[DFT (PBEsol)] BeZn4Se3Te2 in Imm2, under uniaxial strain of -1.5% in the [010] direction (remark: doubtful): static ε_r = 10
[hybrid DFT (HSE06)] lutetium titanate in C2/m, under uniaxial strain of -1.5% in the [001] direction: calculated E_g^dir = 5.697 eV, E_strain = 1.279 meV per atom, axial stress under uniaxial loading (tensile positive) = -1.901 GPa
[hybrid DFT (HSE06)] D022 vanadium trialuminide, (110) in-plane biaxial strain of +1%: lowest zone-centre optic mode frequency (negative when imaginary) = 220.1 1/cm
[DFT (r2SCAN)] NbRhCo4 in F-43m: D(E) averaged from about 0.2 eV below to about 0.2 eV above E_F = 0.975 states/eV per atom, spin polarization around the Fermi energy = -54.89 %, largest on-site spin moment = 1.912 μB